crystal	space group	theory	result
Cs2LiAlH6	Fm-3m	PBEsol	density 3.543 g/cm³; mean distance to the nearest neighbour 2.090 Å; lattice constant a 8.307 Å; mean distance from Cs to its 12 nearest neighbours 2.949 Å
Nb2ZrVB3	Cm	r2SCAN	density 6.265 g/cm³; mean distance to the nearest neighbour 2.205 Å; lattice constant a 10.68 Å; lattice constant b 3.268 Å; lattice constant c 5.538 Å; β of the conventional cell 98.80 °
Ti3Pd3Si2Ge	P-6	r2SCAN	density 7.266 g/cm³; mean distance to the nearest neighbour 2.521 Å; lattice constant a 6.488 Å; lattice constant c 3.709 Å; mean distance from Ge to its 9 nearest neighbours 2.641 Å; mean distance from Si to its 9 nearest neighbours 2.571 Å
BaSb2P	C2/m	HSE06	density 5.303 g/cm³; mean distance to the nearest neighbour 2.675 Å; lattice constant a 12.35 Å; lattice constant b 8.585 Å; lattice constant c 5.317 Å; β of the conventional cell 113.8 °
Ag2BiSbO2S2	Imma	HSE06+D3	density 7.864 g/cm³; mean distance to the nearest neighbour 2.443 Å; lattice constant a 5.461 Å; lattice constant b 5.487 Å; lattice constant c 18.11 Å; mean distance from Bi to its 4 nearest neighbours 2.395 Å
Lu5ScHf2N8	Immm	r2SCAN	density 11.47 g/cm³; mean distance to the nearest neighbour 2.294 Å; lattice constant a 6.572 Å; lattice constant b 6.587 Å; lattice constant c 9.291 Å; mean distance from Sc to its 6 nearest neighbours 2.367 Å
Mg2Sb3As	Cm	r2SCAN	density 5.017 g/cm³; mean distance to the nearest neighbour 2.716 Å; lattice constant a 8.879 Å; lattice constant b 8.652 Å; lattice constant c 12.64 Å; β of the conventional cell 90.59 °
AlGaO3	P6_1	r2SCAN	density 3.767 g/cm³; mean distance to the nearest neighbour 1.810 Å; lattice constant a 5.622 Å; lattice constant c 13.98 Å; mean distance from Al to its 5 nearest neighbours 1.849 Å
NbSn2Te4Se2	C2/m	r²SCAN+D3(BJ)	density 6.286 g/cm³; mean distance to the nearest neighbour 2.747 Å; lattice constant a 14.36 Å; lattice constant b 3.881 Å; lattice constant c 9.771 Å; β of the conventional cell 104.3 °
Ca8SnPbO10	P4	PBEsol	density 4.679 g/cm³; mean distance to the nearest neighbour 2.294 Å; lattice constant a 7.638 Å; lattice constant c 4.905 Å; mean distance from Pb to its 6 nearest neighbours 2.519 Å; mean distance from Sn to its 6 nearest neighbours 2.497 Å
LaSc3Al4O12	Im-3m	r2SCAN	density 4.876 g/cm³; mean distance to the nearest neighbour 1.975 Å; lattice constant a 7.311 Å; mean distance from La to its 12 nearest neighbours 2.627 Å; mean distance from Sc to its 12 nearest neighbours 2.571 Å
ZnCd5SnO8	Immm	HSE06	density 7.229 g/cm³; mean distance to the nearest neighbour 2.164 Å; lattice constant a 6.561 Å; lattice constant b 6.620 Å; lattice constant c 9.247 Å; mean distance from Cd to its 6 nearest neighbours 2.351 Å
Zr3TeSe2	R32	r2SCAN	density 7.174 g/cm³; mean distance to the nearest neighbour 2.789 Å; lattice constant a 6.346 Å; lattice constant c 11.13 Å; mean distance from Te to its 6 nearest neighbours 2.845 Å; mean distance from Se to its 6 nearest neighbours 2.800 Å
MgCd2ZnS3Te	Pm	PBEsol	density 4.499 g/cm³; mean distance to the nearest neighbour 2.438 Å; lattice constant a 6.705 Å; lattice constant b 4.159 Å; lattice constant c 7.125 Å; β of the conventional cell 90.74 °
Sc2Pd5PtSi	Cm	r2SCAN	density 9.457 g/cm³; mean distance to the nearest neighbour 2.447 Å; lattice constant a 9.559 Å; lattice constant b 5.533 Å; lattice constant c 6.444 Å; β of the conventional cell 119.5 °
Sr3CaZn4O8	Pm	r2SCAN	density 5.353 g/cm³; mean distance to the nearest neighbour 2.104 Å; lattice constant a 5.796 Å; lattice constant b 3.305 Å; lattice constant c 11.21 Å; β of the conventional cell 90.91 °